Mg2CdTe3 (Cc), neutral Te vacancy by r²SCAN => ΔM_tot per vacancy 0.00 μB
InPtSn (F-43m), neutral Sn vacancy by r²SCAN => ΔM_tot per vacancy 0.00 μB
CeK2MnO4 (P2/c), neutral Mn vacancy by r²SCAN+U => ΔM_tot per vacancy 7 μB
C2NbV2 (R-3m), neutral C vacancy by r²SCAN => ΔM_tot per vacancy 0.00 μB
In5Se7Tl (P21/m), neutral Tl vacancy by r²SCAN+rVV10 => ΔM_tot per vacancy 0.00 μB
FeGaLa2O6 (P21/c), neutral O vacancy by r²SCAN => ΔM_tot per vacancy 0.87 μB
O12Y4Zr3 (P-1), neutral O vacancy by HSE06 => ΔM_tot per vacancy 0.00 μB
BiCa3Mn4O12 (Pm), neutral O vacancy by r²SCAN => ΔM_tot per vacancy 2 μB
BaPt (P63/mmc), neutral Pt vacancy by r²SCAN => ΔM_tot per vacancy 0.00 μB
wurtzite-derived MoN4Zn3, neutral N vacancy by r²SCAN => ΔM_tot per vacancy 1 μB
O10Ru3Sr4 (Cmce), neutral O vacancy by r²SCAN => ΔM_tot per vacancy 0.00 μB
CaRhSn2 (Cmcm), neutral Ca vacancy by r²SCAN => ΔM_tot per vacancy 0.00 μB
FePdSb6 (C2/m), neutral Fe vacancy by r²SCAN => ΔM_tot per vacancy 0.00 μB
GdHfN2 (R-3m), neutral N vacancy by r²SCAN => ΔM_tot per vacancy 0.33 μB
GeMgNa2O4 (I-4), neutral O vacancy by HSE06 => ΔM_tot per vacancy 0.00 μB
AlMgPt2 (P4/mmm), neutral Al vacancy by r²SCAN => ΔM_tot per vacancy 0.00 μB